r2SCAN-L predicts that the hafnium titanium telluride Hf$_{5}$TiTe$_{6}$ (P$\bar{6}$2m) (remark: doubtful: it includes the strain energy of another functional's geometry) has an enthalpy of formation of -0.68 eV atom⁻¹.